Relaxed structures from a DFT study of ZrCl4 adsorbed on GaAs(110), with one OH on each top Ga and one H on each top As

They can include metastable forms and reference structures, such as a clean host or a free molecule. Learned potentials proposed many of the starting structures, and made any amorphous part.

A slab (As30Cl4Ga30H24O12Zr), relaxed in r2SCAN+rVV10 with the first 42 atoms held:
101
Lattice="11.9803 0 0 0 11.2952 0 0 0 33" pbc="T T F"
H 0.693 4.458 5.005
H 4.683 4.457 5.003
H 8.671 4.458 5
H 0.688 10.106 5.002
H 4.677 10.106 5
H 8.676 10.107 5.001
O 3.862 4.509 5.504
O 7.853 4.507 5.505
O 11.853 4.505 5.507
O 3.858 10.156 5.505
O 7.857 10.155 5.505
O 11.848 10.156 5.504
H 2.028 2.266 5.864
H 6.022 2.264 5.863
H 10.014 2.266 5.864
H 2.027 7.912 5.863
H 6.022 7.912 5.863
H 10.016 7.911 5.863
Ga 0.007 5.607 6.942
Ga 4 5.609 6.94
Ga 7.993 5.608 6.941
Ga 0.006 11.257 6.94
Ga 3.999 11.257 6.94
Ga 7.994 11.256 6.94
As 2.003 1.36 7.065
As 5.997 1.359 7.064
As 9.991 1.36 7.066
As 2.004 7.007 7.065
As 5.997 7.007 7.065
As 9.991 7.006 7.065
Ga 1.995 2.848 9.015
Ga 5.989 2.847 9.014
Ga 9.982 2.848 9.015
As 0 4.254 8.992
As 3.993 4.253 8.988
As 7.986 4.253 8.988
Ga 1.995 8.495 9.015
Ga 5.989 8.495 9.014
Ga 9.983 8.493 9.014
As -0.001 9.901 8.988
As 3.993 9.901 8.988
As 7.987 9.9 8.988
Ga 3.985 0 10.991
As 1.989 1.405 10.998
As 5.995 1.392 10.953
As 9.979 1.407 10.998
Ga 0.003 5.643 11.007
Ga 3.976 5.671 10.977
Ga 8.006 5.672 10.976
As 1.988 7.084 10.998
As 5.992 7.068 10.989
As 9.995 7.083 11.011
Ga 7.994 11.269 11.025
Ga 11.971 11.291 10.993
Ga 5.989 2.925 12.824
Ga 2.007 2.8 13.003
Ga 9.995 2.831 12.98
As 0.015 4.228 13.003
As 3.963 4.258 12.954
As 8.014 4.258 12.951
Ga 1.99 8.522 12.978
Ga 5.968 8.466 12.993
Ga 9.988 8.461 13.043
As 4.003 9.916 13.011
As 11.965 9.904 13.005
As 7.979 9.881 13.079
As 5.996 1.546 14.788
As 5.952 6.927 14.892
As 1.99 7.024 14.897
Ga 4.123 0.036 15.023
Ga 7.924 0.139 15
As 2.038 1.319 14.999
As 10.018 1.38 14.974
Ga 7.956 5.544 15.027
Ga 3.942 5.565 15.03
As 9.982 6.931 14.974
Ga 0.04 5.565 15.065
Ga 0.018 11.218 15.065
H 6.075 2.491 15.945
H 9.993 2.322 16.146
H 5.98 7.789 16.123
H 1.971 7.896 16.126
H 2.063 2.255 16.174
H 10.001 7.83 16.182
O 7.867 4.263 16.303
O 0.145 4.401 16.438
O 3.558 4.451 16.406
O 11.963 9.94 16.35
O 4.591 10.127 16.395
O 7.503 10.609 16.646
H 3.82 9.683 16.777
H 8.038 9.819 16.828
H 1.008 4.449 16.868
H 4.289 4.205 16.982
H 7.967 4.593 17.203
H 0.002 10.276 17.252
Cl 5.096 1.365 18.094
Cl 7.111 8.153 18.154
Zr 5.953 10.379 18.256
Cl 4.033 9.361 19.252
Cl 7.276 11.009 20.097

A slab (As30Cl4Ga30H24O12Zr), relaxed in r2SCAN+rVV10 with the first 42 atoms held:
101
Lattice="11.9803 0 0 0 11.2952 0 0 0 33" pbc="T T F"
H 0.693 4.458 5.005
H 4.683 4.457 5.003
H 8.671 4.458 5
H 0.688 10.106 5.002
H 4.677 10.106 5
H 8.676 10.107 5.001
O 3.862 4.509 5.504
O 7.853 4.507 5.505
O 11.853 4.505 5.507
O 3.858 10.156 5.505
O 7.857 10.155 5.505
O 11.848 10.156 5.504
H 2.028 2.266 5.864
H 6.022 2.264 5.863
H 10.014 2.266 5.864
H 2.027 7.912 5.863
H 6.022 7.912 5.863
H 10.016 7.911 5.863
Ga 0.007 5.607 6.942
Ga 4 5.609 6.94
Ga 7.993 5.608 6.941
Ga 0.006 11.257 6.94
Ga 3.999 11.257 6.94
Ga 7.994 11.256 6.94
As 2.003 1.36 7.065
As 5.997 1.359 7.064
As 9.991 1.36 7.066
As 2.004 7.007 7.065
As 5.997 7.007 7.065
As 9.991 7.006 7.065
Ga 1.995 2.848 9.015
Ga 5.989 2.847 9.014
Ga 9.982 2.848 9.015
As 0 4.254 8.992
As 3.993 4.253 8.988
As 7.986 4.253 8.988
Ga 1.995 8.495 9.015
Ga 5.989 8.495 9.014
Ga 9.983 8.493 9.014
As -0.001 9.901 8.988
As 3.993 9.901 8.988
As 7.987 9.9 8.988
As 2.007 1.379 10.937
As 5.981 1.395 10.989
As 9.98 1.389 10.987
Ga 7.975 5.649 10.999
Ga 4.013 5.684 10.969
Ga 11.971 5.69 10.972
As 2.008 7.089 11.019
As 5.993 7.1 11.017
As 9.969 7.076 10.993
Ga 4.001 11.244 11.042
Ga 0 11.279 11.006
Ga 7.977 11.284 10.994
Ga 1.995 2.939 12.775
As 11.94 4.25 12.927
As 4.02 4.26 12.941
Ga 5.988 2.811 12.971
Ga 9.979 2.8 12.97
As 7.99 4.214 12.983
Ga 2.062 8.499 13.04
Ga 5.932 8.512 13.034
Ga 9.967 8.486 12.986
As 0.015 9.86 13.023
As 7.97 9.88 12.995
As 3.991 10.009 13.166
As 1.973 1.563 14.728
Ga 0.105 0.08 14.93
As 1.993 6.897 14.931
As 5.998 6.936 14.936
As 9.989 6.977 14.907
As 9.994 1.327 14.957
As 6.054 1.398 15.004
Ga 4.009 5.504 15.046
Ga 11.966 5.528 14.996
Ga 8.004 5.556 15.031
Ga 7.995 11.19 15.043
Ga 3.936 0.257 15.366
H 1.738 2.53 15.859
H 10.055 2.253 16.14
H 6.226 2.383 16.13
H 9.96 7.864 16.125
H 1.922 7.702 16.198
H 6.059 7.792 16.169
O 11.765 4.313 16.334
O 8.028 9.931 16.346
O 3.99 4.243 16.365
O 7.958 4.437 16.456
O 0.702 10.505 16.499
Cl 3.875 9.549 16.589
H 0.231 9.692 16.726
H 8.805 4.406 16.913
H 4.55 4.497 17.107
H 0.204 4.565 17.163
H 7.874 10.271 17.233
O 3.389 0.849 17.255
H 3.282 1.803 17.367
Zr 2.149 10.766 18.259
Cl 1.126 8.572 18.642
Cl 0.719 1.213 18.985
Cl 3.52 10.562 20.16

A slab (As30Cl4Ga30H24O12Zr), relaxed in r2SCAN+rVV10 with the first 42 atoms held:
101
Lattice="11.9803 0 0 0 11.2952 0 0 0 33" pbc="T T F"
H 0.693 4.458 5.005
H 4.683 4.457 5.003
H 8.671 4.458 5
H 0.688 10.106 5.002
H 4.677 10.106 5
H 8.676 10.107 5.001
O 3.862 4.509 5.504
O 7.853 4.507 5.505
O 11.853 4.505 5.507
O 3.858 10.156 5.505
O 7.857 10.155 5.505
O 11.848 10.156 5.504
H 2.028 2.266 5.864
H 6.022 2.264 5.863
H 10.014 2.266 5.864
H 2.027 7.912 5.863
H 6.022 7.912 5.863
H 10.016 7.911 5.863
Ga 0.007 5.607 6.942
Ga 4 5.609 6.94
Ga 7.993 5.608 6.941
Ga 0.006 11.257 6.94
Ga 3.999 11.257 6.94
Ga 7.994 11.256 6.94
As 2.003 1.36 7.065
As 5.997 1.359 7.064
As 9.991 1.36 7.066
As 2.004 7.007 7.065
As 5.997 7.007 7.065
As 9.991 7.006 7.065
Ga 1.995 2.848 9.015
Ga 5.989 2.847 9.014
Ga 9.982 2.848 9.015
As 0 4.254 8.992
As 3.993 4.253 8.988
As 7.986 4.253 8.988
Ga 1.995 8.495 9.015
Ga 5.989 8.495 9.014
Ga 9.983 8.493 9.014
As -0.001 9.901 8.988
As 3.993 9.901 8.988
As 7.987 9.9 8.988
As 1.995 1.394 10.959
As 5.998 1.402 10.994
As 9.984 1.404 10.995
Ga 7.982 5.646 11.002
Ga 4.011 5.675 10.971
Ga 11.961 5.671 10.983
As 1.993 7.07 10.986
As 5.998 7.087 11.005
As 9.973 7.086 11.012
Ga 4.003 11.29 10.995
Ga 7.99 11.285 10.996
Ga 11.974 11.279 11.016
Ga 1.996 2.915 12.843
As 4.026 4.243 12.929
Ga 5.978 2.786 13.005
Ga 9.98 2.826 12.978
As 7.972 4.212 12.987
As 11.955 4.26 12.961
Ga 2.013 8.485 12.976
Ga 5.994 8.493 13.013
Ga 9.983 8.488 13.027
As 3.991 9.913 13.021
As 7.989 9.902 13.014
As 0.011 9.905 13.069
As 1.993 1.558 14.825
As 2.037 6.942 14.857
As 5.997 6.962 14.934
As 9.996 6.965 14.949
Ga 3.852 0.034 15.034
Ga 0.063 0.15 15.003
As 5.94 1.324 15.013
As 9.948 1.382 14.975
Ga 4.004 5.524 14.996
Ga 7.997 5.544 15.028
Ga 0.033 5.566 15.029
Ga 7.963 11.227 15.068
H 1.972 2.516 15.972
H 9.971 2.345 16.13
H 2.043 7.802 16.086
H 5.928 2.286 16.168
H 6.019 7.848 16.154
H 9.954 7.859 16.161
O 4.027 4.234 16.26
O 0.056 4.303 16.323
O 7.997 4.269 16.313
O 7.998 9.954 16.361
O 3.369 10.113 16.395
O 0.444 10.562 16.633
H 4.135 9.66 16.776
H 11.88 9.769 16.773
H 3.765 4.508 17.144
H 7.922 4.604 17.211
H 0.123 4.661 17.213
H 7.986 10.298 17.259
Cl 0.758 8.061 18.084
Cl 2.769 1.267 18.17
Zr 1.963 10.277 18.243
Cl 3.875 9.183 19.192
Cl 0.666 10.813 20.136

A slab (As30Cl4Ga30H24O12Zr), relaxed in r2SCAN+rVV10 with the first 42 atoms held:
101
Lattice="11.9803 0 0 0 11.2952 0 0 0 33" pbc="T T F"
H 0.693 4.458 5.005
H 4.683 4.457 5.003
H 8.671 4.458 5
H 0.688 10.106 5.002
H 4.677 10.106 5
H 8.676 10.107 5.001
O 3.862 4.509 5.504
O 7.853 4.507 5.505
O 11.853 4.505 5.507
O 3.858 10.156 5.505
O 7.857 10.155 5.505
O 11.848 10.156 5.504
H 2.028 2.266 5.864
H 6.022 2.264 5.863
H 10.014 2.266 5.864
H 2.027 7.912 5.863
H 6.022 7.912 5.863
H 10.016 7.911 5.863
Ga 0.007 5.607 6.942
Ga 4 5.609 6.94
Ga 7.993 5.608 6.941
Ga 0.006 11.257 6.94
Ga 3.999 11.257 6.94
Ga 7.994 11.256 6.94
As 2.003 1.36 7.065
As 5.997 1.359 7.064
As 9.991 1.36 7.066
As 2.004 7.007 7.065
As 5.997 7.007 7.065
As 9.991 7.006 7.065
Ga 1.995 2.848 9.015
Ga 5.989 2.847 9.014
Ga 9.982 2.848 9.015
As 0 4.254 8.992
As 3.993 4.253 8.988
As 7.986 4.253 8.988
Ga 1.995 8.495 9.015
Ga 5.989 8.495 9.014
Ga 9.983 8.493 9.014
As -0.001 9.901 8.988
As 3.993 9.901 8.988
As 7.987 9.9 8.988
Ga 4.005 0.018 10.977
Ga 11.963 0.014 10.984
As 1.992 1.415 10.993
As 6 1.421 10.991
As 9.975 1.427 10.998
Ga 0.002 5.637 11.018
Ga 3.99 5.654 10.986
Ga 7.987 5.654 10.982
As 1.991 7.066 10.988
As 5.989 7.059 10.994
As 9.989 7.056 10.996
Ga 7.987 11.28 11.008
Ga 1.99 8.582 12.898
Ga 2.003 2.812 12.997
Ga 9.973 2.842 12.992
Ga 5.993 2.851 12.972
As 3.984 4.245 12.98
As 7.987 4.255 12.974
Ga 5.979 8.456 12.998
Ga 9.989 8.456 12.995
As 4.02 9.913 12.963
As 7.983 9.863 13.011
As 11.947 9.921 12.985
As 0.012 4.242 13.055
As 2.023 7.163 14.849
As 2.027 1.297 14.927
As 9.978 1.349 14.928
As 6.005 1.373 14.913
Ga 3.92 5.639 14.978
Ga 0.094 5.706 15.04
As 5.986 6.955 14.967
As 9.989 6.971 14.975
Ga 4.047 11.221 15.031
Ga 7.984 11.242 15.039
Ga 7.99 5.535 15.05
Ga 0 11.237 15.056
H 2.068 2.196 16.127
H 6.027 2.278 16.114
H 9.919 2.266 16.117
H 10.009 7.923 16.136
H 2.037 8.043 16.068
H 5.977 7.879 16.153
O 7.913 4.241 16.311
O 3.384 4.452 16.28
H 1.611 4.551 16.444
O 4.069 10.034 16.397
O 11.863 9.993 16.369
O 7.805 10.109 16.445
O 0.63 4.691 16.565
H 4.847 10.142 16.955
H 8.305 4.516 17.148
H 8.536 10.159 17.069
H 3.601 4.715 17.184
H 0.188 10.319 17.222
Cl 0.067 1.97 18.175
Cl 10.198 5.673 18.202
Zr 0.12 4.298 18.669
Cl 2.251 5.222 19.181
Cl 11.478 4.035 20.929

A slab (As30Cl4Ga30H24O12Zr), relaxed in r2SCAN+rVV10 with the first 42 atoms held:
101
Lattice="11.9803 0 0 0 11.2952 0 0 0 33" pbc="T T F"
H 0.693 4.458 5.005
H 4.683 4.457 5.003
H 8.671 4.458 5
H 0.688 10.106 5.002
H 4.677 10.106 5
H 8.676 10.107 5.001
O 3.862 4.509 5.504
O 7.853 4.507 5.505
O 11.853 4.505 5.507
O 3.858 10.156 5.505
O 7.857 10.155 5.505
O 11.848 10.156 5.504
H 2.028 2.266 5.864
H 6.022 2.264 5.863
H 10.014 2.266 5.864
H 2.027 7.912 5.863
H 6.022 7.912 5.863
H 10.016 7.911 5.863
Ga 0.007 5.607 6.942
Ga 4 5.609 6.94
Ga 7.993 5.608 6.941
Ga 0.006 11.257 6.94
Ga 3.999 11.257 6.94
Ga 7.994 11.256 6.94
As 2.003 1.36 7.065
As 5.997 1.359 7.064
As 9.991 1.36 7.066
As 2.004 7.007 7.065
As 5.997 7.007 7.065
As 9.991 7.006 7.065
Ga 1.995 2.848 9.015
Ga 5.989 2.847 9.014
Ga 9.982 2.848 9.015
As 0 4.254 8.992
As 3.993 4.253 8.988
As 7.986 4.253 8.988
Ga 1.995 8.495 9.015
Ga 5.989 8.495 9.014
Ga 9.983 8.493 9.014
As -0.001 9.901 8.988
As 3.993 9.901 8.988
As 7.987 9.9 8.988
Ga 3.996 -0.001 10.993
Ga 11.976 0.001 10.987
As 1.996 1.406 10.991
As 5.997 1.404 10.977
As 9.978 1.405 10.981
Ga 3.992 5.661 10.987
Ga 7.99 5.659 10.99
Ga 11.975 5.659 10.99
As 1.995 7.066 10.987
As 5.996 7.076 11.005
As 9.977 7.08 11.008
Ga 7.989 11.27 11.019
Ga 9.995 2.841 12.946
Ga 5.986 2.867 12.92
Ga 1.988 2.822 12.976
As 0.006 4.245 12.977
As 3.975 4.243 12.972
As 7.996 4.244 12.985
Ga 1.987 8.488 12.968
Ga 6.034 8.509 12.995
Ga 9.948 8.508 13.004
As 4 9.873 12.988
As 11.972 9.884 12.974
As 7.989 9.984 13.104
As 1.983 1.328 14.936
As 5.939 1.435 14.886
As 10.054 1.41 14.927
As 2.003 7.015 14.913
As 6.002 6.952 14.913
As 10.003 6.962 14.931
Ga 0.039 5.576 15.033
Ga 3.98 5.58 15.014
Ga 11.972 11.191 15.025
Ga 4.003 11.272 14.979
Ga 8.008 5.539 15.059
Ga 7.987 0.184 15.259
H 7.959 8.99 15.904
H 2.038 2.227 16.14
H 5.799 2.377 16.051
H 10.165 2.372 16.079
H 5.949 7.816 16.145
H 1.982 7.919 16.115
H 10.064 7.839 16.154
O 8.001 9.862 16.31
O 11.883 9.915 16.302
O 7.971 4.34 16.428
O 0.03 4.428 16.433
O 3.836 4.402 16.391
Cl 4.213 10.04 16.788
H 0.853 4.471 16.932
H 4.339 4.661 17.169
H 8.275 4.747 17.247
H 11.744 10.242 17.198
O 7.948 0.683 17.319
H 7.876 1.601 17.598
Zr 8.034 10.223 18.4
Cl 7.74 7.825 18.469
Cl 10.205 10.472 19.28
Cl 6.461 10.902 20.002

A slab (As30Ga30H24O12), relaxed in r2SCAN+rVV10 with the first 42 atoms held:
96
Lattice="11.9803 0 0 0 11.2952 0 0 0 29" pbc="T T F"
H 0.693 4.458 5.005
H 4.683 4.457 5.003
H 8.671 4.458 5
H 0.688 10.106 5.002
H 4.677 10.106 5
H 8.676 10.107 5.001
O 3.862 4.509 5.504
O 7.853 4.507 5.505
O 11.853 4.505 5.507
O 3.858 10.156 5.505
O 7.857 10.155 5.505
O 11.848 10.156 5.504
H 2.028 2.266 5.864
H 6.022 2.264 5.863
H 10.014 2.266 5.864
H 2.027 7.912 5.863
H 6.022 7.912 5.863
H 10.016 7.911 5.863
Ga 0.007 5.607 6.942
Ga 4 5.609 6.94
Ga 7.993 5.608 6.941
Ga 0.006 11.257 6.94
Ga 3.999 11.257 6.94
Ga 7.994 11.256 6.94
As 2.003 1.36 7.065
As 5.997 1.359 7.064
As 9.991 1.36 7.066
As 2.004 7.007 7.065
As 5.997 7.007 7.065
As 9.991 7.006 7.065
Ga 1.995 2.848 9.015
Ga 5.989 2.847 9.014
Ga 9.982 2.848 9.015
As 0 4.254 8.992
As 3.993 4.253 8.988
As 7.986 4.253 8.988
Ga 1.995 8.495 9.015
Ga 5.989 8.495 9.014
Ga 9.983 8.493 9.014
As -0.001 9.901 8.988
As 3.993 9.901 8.988
As 7.987 9.9 8.988
Ga 4.009 0.016 10.976
Ga 11.971 0.021 10.978
As 1.999 1.415 10.99
As 6.017 1.402 10.987
As 9.959 1.4 10.985
Ga 3.998 5.66 10.992
Ga 7.987 5.659 10.979
Ga 11.97 5.663 10.992
As 1.996 7.07 10.997
As 5.996 7.075 11.004
As 9.975 7.079 10.995
Ga 7.986 11.214 11.061
Ga 9.876 8.592 12.921
Ga 6.005 2.839 12.955
Ga 9.969 2.821 12.962
Ga 1.976 2.867 12.951
As 3.994 4.242 12.984
As 7.992 4.255 12.98
As 11.957 4.259 12.993
Ga 1.948 8.498 12.979
Ga 6.167 8.518 12.981
As 4.038 9.805 12.96
As 11.951 9.91 12.963
As 7.994 10.086 13.214
Ga 4.05 0.277 14.552
As 9.985 7.079 14.847
As 1.925 1.328 14.901
As 2.001 7.005 14.921
As 6.039 6.957 14.928
Ga 4.007 5.591 15.02
Ga 8.073 5.585 15.042
Ga 11.945 5.655 15.017
Ga 11.826 11.209 15.017
As 6.003 1.538 15.068
As 10.031 1.558 15.064
H 5.313 2.587 15.916
H 10.675 2.617 15.932
H 8.186 9.937 15.912
H 2.16 2.243 16.076
H 6.045 7.847 16.148
H 1.968 7.915 16.123
H 9.985 7.929 16.09
Ga 8.074 0.875 16.426
O 3.856 4.418 16.405
O 11.916 10.025 16.381
O 8.265 4.484 16.484
O 11.67 4.625 16.494
H 9.171 4.553 16.816
O 8.132 10.403 16.755
H 0.473 4.513 17.041
H 11.249 10.192 17.055
H 4.324 4.69 17.2
H 7.885 2.852 17.556
O 7.874 1.927 17.85
